DFT results

Task: estimate the LAK ΔSCF on r2SCAN geometries result for an In atom (with a share of the trapped electrons; neighbours O at 2.17, 2.20, 2.25, 2.31 and 2.39 Å; nearest metal In at 3.14 Å; 1.89 Å from the defect) at an O vacancy (charge 0; the missing O was bonded to 2 In and 1 Zn; nearest metals In at 1.6 Å, In at 1.9 Å, Zn at 3.4 Å, Zn at 3.4 Å and Zn at 3.5 Å) in low-density a-InGaZnO$_4$ (ρ = 5.53 g/cm³) (remark: not checked against measurements; a learned potential made the glass).
Answer: In 3d XPS binding energy shift vs. the mean over In atoms in the defect-free film -0.02 eV